fluorite-type ScH2 was studied in PW91, where its calculated band gap equals 0.00 eV. rock-salt PbSe [Fm-3m] (at 4 GPa) was studied in GGA-PBE, where its calculated band gap equals 0.20 eV. When PbSe (NaCl type, Fm-3m) at ambient pressure is measured, the band gap is 0.26 eV (at L).